DFT results

Compound	Space group	Method	Ge 4p PDOS per atom integrated over occupied states	Occupied Ge 4p band center relative to the Fermi level [eV]
V2Rh5Ge	Pbam	r2SCAN	2.9	-4.68